Simulation summary

formula & system & functional & remark & core-level C 1s binding energy (from the vacuum level of the adsorbate-free surface, calibrated to one measured line) [eV] \\
\hline
(-111)-oriented monoclinic HfO$_2$ after surface hydroxylation (2.3 × 10¹⁴ terminal and 2.3 × 10¹⁴ bridging OH groups/cm²) & C atom (bonded to 3 H and C; one of 2 alike) of intact adsorbed acetylacetone (enol), areal coverage of 0.76 per square nanometer & r²SCAN ΔSCF on r²SCAN+rVV10 geometries & its lab check passed, but had no case like this; at best metastable, as a reacted form is lower; a bond of the surface opens & 289.65 \\